DFT results

rev-vdW-DF2 run on α-cristobalite SiO2(101) with 4.9 single silanols per nm², band of the O-H stretch of weakly hydrogen-bonded OH bonded to Si (2 modes per cell) at the reacting site before the step Zn-O-H* + HfCl4 → Zn-O-HfCl3* + HCl (earlier: ZnMe2 binds at O-H and loses Me as CH4, then H2O replaces the grafted group's Me with OH, releasing CH4), 1.6 nm² cell finished: bond length averaged over the stretching bonds = 0.981 Å